KSrBi<sub>2</sub>O<sub>6</sub> (#26) by PBEsol => volumetric mass density 7.09 g cm⁻³, Fermi-level density of states 0.11 per eV per atom
B2 YRh (Pm-3m), (211) surface by r²SCAN+rVV10 => vacuum work function 3.14 eV
MgBeSe<sub>2</sub> (#33) by r²SCAN+rVV10 => cell volume per atom 21.2 Å³ per atom
Sr<sub>2</sub>Ir<sub>5</sub>B<sub>4</sub>(010) (#69) by RPBE => adsorption energy of atomic nitrogen at the GGA-RPBE level -0.83 eV
BaGaSnH (#156) by r2SCAN => cell volume per atom 24.3 Å³ per atom
A15 Mo<sub>3</sub>Ge(110) by r2SCAN => E<sub>surf</sub> 2.48 J/m²
beta-PtO<sub>2</sub> (#58) by r2SCAN => ΔH<sub>f</sub> -0.63 eV per atom; vs experimental value: PtO2 (phase not stated): formation enthalpy -134 kJ/mol (298 K)
La2SbI2 (P-3m1) by vdW-DF-cx => calculated band gap 0.00 eV
LaCuS<sub>2</sub> (#166) by HSE06 => calculated band gap 3.32 eV
La<sub>3</sub>Pd<sub>4</sub> (#148) by r2SCAN => ΔH<sub>f</sub> -0.86 eV per atom
GeSi9C10 (Cm) by r2SCAN => cell volume per atom 10.5 Å³ per atom
strained Pt/Co<sub>3</sub>/Rh<sub>1</sub>/Ag<sub>1</sub> heterostructure (ε = −2.5%) by spin-polarised PBEsol => electronic work function φ 4.78 eV, cap work of separation 5.46 J/m²
Cs<sub>3</sub>NbF<sub>8</sub> (#121) by r2SCAN => cell volume per atom 19.3 Å³ per atom
Si: silicon with 2 Si added, in charge state +2, structure 8f63bf by PBEsol => E − E<sub>initial</sub> -0.66 eV
LiZnAlF<sub>6</sub> (#3) by r2SCAN => ΔH<sub>f</sub> -3.27 eV per atom
LiInI<sub>2</sub> (#141) by HSE06 => calculated band gap 2.14 eV
RhTeI (#12) by r²SCAN+rVV10 => exfoliation energy (E<sub>exf</sub>) 17.5 meV/Å^2
Cs<sub>3</sub>S<sub>5</sub> (#1) by r²SCAN+rVV10 => volumetric mass density 3.49 g cm⁻³, energy of cohesion 3.16 eV per atom
CoSi2 on Si, type B, 1/3 P in plane 0, doped to 3 × 10²⁰ cm⁻³ by PBEsol => work of separation W<sub>sep</sub> 2.83 J/m², Fermi-level depth (in the slab's own bands) 0.00 eV
La2Rh2Ga (Immm) by r2SCAN => volumetric mass density 8.33 g cm⁻³, energy above the convex hull of competing phases 29 meV/atom, energy of cohesion 5.14 eV per atom, Fermi-level density of states 0.68 per eV per atom
MgAl<sub>2</sub>Se<sub>4</sub> (#166) by a fit to the RPA's screening (on r²SCAN's bands) => screening parameter μ 1.19 Å⁻¹
Ba2CaC6O6N6 (R-3) by r²SCAN+U, scaled to measurement => Mn²⁺ emission energy (r2SCAN+U) 2.01 eV
Heusler ScPd<sub>2</sub>Pb(111) by r²SCAN+rVV10 => E<sub>surf</sub> 1.48 J/m²
LuY<sub>2</sub>Pt (#62), H interstitial (H<sub>i</sub>) by r2SCAN => H binding energy (one added atom) 0.99 eV, effective volume of one added hydrogen atom 3.7 Å^3, change in total magnetic moment of the cell on adding one H atom -0.95 Bohr magnetons